SnSi4Ge5 (space group I-4), +2% uniaxial strain along [100] by HSE06@PBE → calculated VBM–CBM gap 0.9 eV
CoNi$_{3}$Si$_{4}$ (space group Pmc2$_{1}$), +0.8% biaxial strain in the (001) plane by DFT-PBE → average DOS within approximately ±0.4 eV of the Fermi level 0.311 states/eV per atom, strain energy 0.972 meV atom⁻¹, mean biaxial stress (tension positive) 1.643 GPa
RbPbI3 (space group Pnma) by PET-OMAD-S+D3(BJ) (machine-learned potential) → volume per atom 38 Å3/atom
tetragonal PbTiO3 (space group P4mm) by DFT-PBEsol (remark: doubtful) → ε(0) 78; vs measured: static permittivity 200 (ceramic, approximate)